| crystal | symmetry | system | theory | remark | result |
|---|---|---|---|---|---|
| α-Al2O3 | R-3c | Ge on Al's site next to interstitial H, charge -1, spin 1/2, about C3 symmetry, nucleus: Al with 6 O at 1.80 to 1.99 Å, 3.83 Å from the atom with the most spin, mean of 3 alike | r2SCAN on HSE06 geometries | - | ²⁷Al quadrupolar coupling constant -4.53 MHz; integrated spin magnetization in the atom's Voronoi volume 0.002 electrons |
| fluorine interstitial at the coincident-site interface joining the tetragonal polymorph of MoSi₂(110) to the N-terminated TiN(111) face | - | area per solute 0.71 nm², supercell with 4:9 surface cells, rotation angle 0.1°, in-plane strains in TiN of 0.9% and 0.6% | PBEsol | the same calculation in r2SCAN missed its lab check; an idealized interface, with no sites tried inside the TiN; the fracture surfaces are metastable | Rice-Wang change in cleavage work per impurity atom (negative when embrittling), impurity left on the TiN side of the cleaved interface -0.68 eV |
| AlN | - | Mg–B complex (Mg_{Al}–B_{Al}), ground-state structure at each charge state q | DD-r2SCAN | not checked against measurements | V_rel (q = +1, EF = VBM) 1.7 Å3; ΔV_rel (q = +1, EF = EC) 8.7 Å3; biaxial strain coefficient of the formation energy ((001) plane, tensile strain positive) in charge state +1, Fermi energy at the valence-band maximum -12 meV/%; minimum ∂E_form/∂ε over orientations, uniaxial tension along [100] with lateral relaxation, charge state +1, Fermi level at Ev -36 meV/%; strain coefficient of the formation energy (tension positive) for uniaxial loading along [100] with free lateral relaxation, most positive over orientations, charge +1, Fermi level at EV 59 meV/% |
| Cu | #225 | freestanding (111) thin film (t = 3.1 nm), slab of 15 atomic layers, ordered H adlayer (9 atoms/nm²) on the top surface, 300 K, transport along [101̄] | r2SCAN | not checked against measurements | width-normalized ballistic conductance 32.6 G₀/nm; ballistic conductance normalised to cross-sectional area 0.817 ×10¹⁵ S/m²; conductance per unit cross section relative to bulk in the ballistic limit 0.695; conductivity normalised by its bulk value at the same constant τ 0.524; ballistic conductance relative to the clean film along the same crystal direction 0.700 |
| bare RuAl(110) | - | C atom (bonded to 3 H and Al) of intact adsorbed AlMe3, coverage 1.00 per nm² | RPBE ΔSCF on r2SCAN+rVV10 geometries | its lab check passed, but had no case like this | C 1s BE (vs. EF, one-point calibration to experiment) 283.25 eV |
| amorphous SiO2 with 4.1 OH per nm² | - | reaction O-H* + SiH2Me2 → O-SiHMe2* + H2 (first ligand exchange), 1.45 nm² cell | HSE06-D3(BJ)//r2SCAN+rVV10 with a CCSD(T) cluster correction | not checked against measurements; one patch of a glass that a learned potential made | adsorption energy prior to reaction (negative values indicate binding) -0.69 eV; reaction energy from separated reactants to separated products -1.33 eV; energy change on going from infinitely separated reactants to surface-bound products, before any desorb -1.38 eV; energy of desorption of the volatile reaction product 0.05 eV |
| bare NiSi(010), in the setting Pnma, whose b is the shortest axis | - | C atom (bonded to O and S, and to Si of the surface) of intact adsorbed COS, coverage 0.89 per nm² | r2SCAN+rVV10 | the thin slab distorts; the surface is metastable, as it has a lower form | bond length d(C-O) 1.31 Å; bond length d(C-S) 1.75 Å; C–Si(surf) bond length 1.90 Å; height z (z = 0 at the top heavy atom of the adsorbate-free surface) 1.3 Å |
| N_O in amorphous In-Ga-Zn-O (In:Ga:Zn = 3:2:1) | - | in place of an O atom that had two Ga neighbors at 1.86 and 1.95 Å and one In neighbor at 2.15 Å | HISS | a learned potential made the glass; not checked against measurements, and a related check on crystals missed; a single hole may be bound too weakly; one site in one model | effective two-electron correlation energy (U_eff) 0.48 eV |
| gas-phase reaction Hf(CH3O)(MeCp)2(CH3) → Hf(CH3O)(MeCp)(CH3) + MeCp | - | - | a collision-limit estimate on r2SCAN-D4//PBE0-D3(BJ) with Lindemann falloff | not checked against measurements | common logarithm of an upper bound to k in s⁻¹ at 300 °C, N₂ bath gas at 100 Pa -11.2 |
| gaseous tricarbonyl(methylcyclopentadienyl)manganese (Mn(MeCp)(CO)3) | - | C atom (bonded to 3 C and Mn), gas phase, single molecule | PBEsol ΔSCF on r2SCAN+rVV10 geometries | its lab check passed, but lacked some of these elements | EB(C 1s) (E_vac = 0, calibrated to one experimental line) 291.43 eV; C 1s binding energy shift relative to C bonded to 4 H in gas-phase CH₄ 0.59 eV |
| adsorbed CH₃ on Si-terminated tetragonal WSi₂(112) | - | - | r2SCAN+rVV10//rev-vdW-DF2 | the same calculation in rev-vdW-DF2 missed its lab check | binding energy to the surface (negative if bound) -2.87 eV; formation energy with CH₄(g) and H₂(g) as reference states -0.52 eV |
| single layer of SnS-type SnTe | - | +2% equibiaxial strain, relaxation seeded with a polar structure | PBEsol | not checked against measurements | lattice constant along the armchair direction 4.563 Å; lattice constant along the zigzag direction 4.563 Å; height difference h between the uppermost and lowermost atomic planes 3.09 Å; polar cation displacement along the armchair direction 0.144 Å; 2D in-plane polarisation 143 pC/m; effective charge from the dipole moment per metal atom divided by its polar displacement 6.4 e |
| amorphous oxide with a metal composition of In:Ga:Zn = 2:1:3 | - | O atom (bonded to 1 In, 1 Ga and 2 Zn; to 2 In and 2 Zn without the defect; 2.79 Å from the defect) at an O vacancy (charge +2; the missing O was bonded to 1 In and 2 Zn; nearest metals Zn at 2.2 Å, Zn at 2.3 Å, In at 2.4 Å, Zn at 3.1 Å and In at 3.1 Å) | HSE06 on r2SCAN geometries | such values missed their lab check; a learned potential made the glass | NQCC C_Q for ¹⁷O -2.76 MHz |
| Sn + Lu system (two neutral atoms in free space) | - | classical trajectories on the repulsive branch of the lowest potential curve found, at the stated c.m. energy | scalar-relativistic LDA | not checked against measurements | elastic momentum-transfer cross section Qm at 100 eV 5.43 Å²; elastic momentum-transfer cross section Qm at 300 eV 3.49 Å²; elastic momentum-transfer cross section Qm at 1000 eV 2.00 Å²; elastic momentum-transfer cross section Qm at 3000 eV 1.13 Å² |
| amorphous In-Ga-Zn oxide (In:Ga:Zn = 5:1:3) | - | O atom (bonded to 3 In and 1 Ga at 1.86 to 2.39 Å), defect-free, quenched sample 2 | LAK on r2SCAN geometries | such values missed their lab check; a learned potential made the glass; the sign means little, as η is near 1 | NQCC C_Q for ¹⁷O -1.60 MHz |
| otherwise clean Si(001)-(2×1) with all first-layer atoms being Ge | - | reaction SiH2CH3* → SiH(CH3)* + H* (decomposition of an adsorbed fragment; the group's H moves to a surface Ge atom that is three or more bonds from its site, and its Si atom bonds to a surface Ge atom that is two bonds from its site) at the two atoms of one dimer (Ge-SiH2CH3 and Ge-H), lateral cell area of 2.36 nm² | r2SCAN+rVV10 | the saddle may be that of another motion | ZPE correction to the barrier -0.06 eV |